Formula, Space group, Case, Theory, Result
CaRhCoP2, I-4m2, +1.5% biaxial strain in the (100) plane, BLYP, electronic DOS in a window of about ±0.2 eV centered on the Fermi energy 0.632 states/eV per atom; spin polarization around the Fermi energy 18.08 %; max. atomic spin moment ms 0.489 Bohr magnetons
Mo2SnC, R3m, -, DFT (r2SCAN), electronic DOS in a window of about ±0.2 eV centered on the Fermi energy 0.674 states/eV per atom; mean magnitude of the group velocity on the Fermi surface 4.125 10⁵ m/s